compound, system, theory, remark, NQCC C_Q for ¹⁷O [MHz], asymmetry ηQ of the quadrupole coupling tensor
amorphous InGaZnO4 (cooled at 3 K/ps), "O atom (bonded to 1 In, 1 Ga and 1 Zn; to 2 In, 1 Ga and 1 Zn without the defect; 3.58 Å from the defect) at interstitial H (charge -1; as a hydroxyl; nearest metals Ga at 2.4 Å, In at 2.6 Å, Ga at 2.7 Å, Ga at 2.9 Å and Zn at 3.1 Å)", DFT-r2SCAN, "such values missed their lab check; a learned potential made the glass; metals trap two of the electrons, and in HSE06 such forms are almost never as stable as charge +1", 5.09, 0.09